First-principles data

crystal, symmetry, theory, formation energy [eV per atom]
ZrInSn2, #123, r²SCAN, -0.23